DFT results

rhombohedral RbSnBr3 [R3c, No. 161] was studied in r2SCAN+rVV10, where its mass per unit volume equals 4.01 g/cm³, its formation energy with respect to competing phases equals 37 meV/atom and its atomization energy per atom equals 3.05 eV per atom.
Within r2SCAN meta-GGA, tetragonal BaIr2C [P4/mmm, No. 123] is found to have a net spin moment of 0.00 Bohr magnetons per atom.
Within DD-r2SCANH with spin-orbit coupling, triclinic Cs2SiSbP [P-1, No. 2] is found to have a computed electronic band gap of 1.90 eV.
hexagonal Zr5Sb3As [P63/mcm, No. 193] was studied in DFT (PBEsol), where its direction-averaged CLTE (PBEsol, full QHA, T = 300 K) equals 11.0 10⁻⁶/K, its fraction of the positive thermal expansion canceled by negative-Grüneisen modes at 300 K (PBEsol) equals 0.0 % and its mean linear CTE mismatch vs 8 × 10⁻⁶/K (300–1000 K, PBEsol) equals 2.9 10⁻⁶/K.
Within r2SCAN+rVV10, for the best-conducting or the mean polarisation, BaZnH [P4/nmm] is found to have a first plasmon energy Ep (best-conducting or mean polarisation) of 5.55 eV.
half-Heusler LiZnAs was studied in r2SCAN meta-GGA, where its cell volume per atom equals 17.1 A^3/atom.
hexagonal Zr6OsSb2 [P-62m, No. 189] was studied in r2SCAN meta-GGA, where its phonon-limited resistivity at 300 K along the most conductive direction (r2SCAN) equals 74.35 uOhm cm, its r2SCAN electrical resistivity anisotropy ratio (max/min) equals 4.22, its phonon-limited resistivity at 77 K from the Ziman formula (r2SCAN) equals 32.25 uOhm cm, its temperature coefficient of resistivity (TCR) due to electron-phonon scattering at 300 K, calculated with r2SCAN equals 0.34 % per K, its r2SCAN Drude scattering time τ at 300 K equals 3.4 fs and its plasma energy ħω_p (r2SCAN) equals 3.07 eV.
trigonal Na5CN2 [P-3m1, No. 164] was studied in r2SCAN meta-GGA, where its heat of formation equals -0.23 eV per atom.
trigonal Li6CuSi2 [P3m1, No. 156] was studied in r2SCAN meta-GGA, where its cell volume per atom equals 13.6 A^3/atom.
pekovite (SrSi2B2O8) was studied in r2SCAN, of the electrons alone, at long wavelengths, where its linear birefringence equals 0.007 and its optical refractive index equals 1.640. When it is measured, the refractive index is 1.632 (at 589 nm, greatest principal value).
Within r2SCAN meta-GGA, rhombohedral YAuO2 [R-3m, No. 166] is found to have a heat of formation of -2.44 eV per atom.
tetragonal Ca3Hg2 [P4/mbm, No. 127] was studied in linear response in r2SCAN, where its electron-phonon mass enhancement parameter λ at the r2SCAN level equals 0.35.
tetragonal Nb5Ga3 [I4/mcm, No. 140] was studied in r2SCAN, from the Fermi surface, where its ⟨ħω_p⟩ equals 2.67 eV.
Within r2SCAN+rVV10, for the best-conducting or the mean polarisation, SrHgI [P4/nmm] is found to have a first plasmon energy Ep (best-conducting or mean polarisation) of 1.34 eV.
Within r2SCAN meta-GGA, CaMg2N2 [P-3m1] is found to have an effective mass of electrons of 0.26 m0.
Within r2SCAN+rVV10, cubic Sc2O3 [Ia-3, No. 206] is found to have a heat of formation of -3.91 eV per atom. As measured, Sc2O3 (Ia-3) has a formation enthalpy of -455.4 kcal/mol (298 K).
KAg2SbS4 [I-42m] was studied in r2SCAN+rVV10, where its heavier-carrier mean m* equals 0.59 m0.
Within DD-r2SCANH with spin-orbit coupling, tetragonal Y2O2Te [I4/mmm, No. 139] is found to have a computed electronic band gap of 2.16 eV.
monoclinic Ag3GeS3Cl [P21, No. 4] was studied in r2SCAN+rVV10, where its mass per unit volume equals 5.08 g/cm³, its formation energy with respect to competing phases equals 34 meV/atom and its atomization energy per atom equals 3.37 eV per atom.
monoclinic NbOBr2 [C2/m, No. 12] (gap: HSE06, wavelength: 589, thickness: 500) was studied in r2SCAN with independent particles and HSE06's gap, where its α at λ = 589 nm equals 1.14 per μm, its theoretical maximum solar cell efficiency for a film 500 nm thick equals 9.9 % and its IPA optical dielectric constant equals 5.73.
Within r2SCAN meta-GGA, anti-K2NiF4-type Ca4As2O is found to have a heat of formation of -1.95 eV per atom.
Within r2SCAN meta-GGA, rhombohedral Re3IrSi4 [R3, No. 146] is found to have a heat of formation of -0.37 eV per atom.
Within r2SCAN's bands with HSE06's correction to the gap (with spin-orbit coupling), tetragonal La2O2Te [I4/mmm, No. 139] (temperature: 300, carriers: holes, doping: 19) is found to have a computed band gap in the presence of spin-orbit coupling of 2.57 eV.
Within r2SCAN meta-GGA, monoclinic NaAlF4 [C2, No. 5] is found to have a mass per unit volume of 2.61 g/cm³, a formation energy with respect to competing phases of 33 meV/atom and an atomization energy per atom of 4.94 eV per atom.